Calculated properties

- Fd-3m Si(110) on P-4m2 HgCdTe2(100) [zincblende (110)]: r2SCAN+rVV10 with HSE06 band edges valence-band edge of Si above that of HgCdTe2 0.33 eV, conduction-band edge of Si above that of HgCdTe2 1.01 eV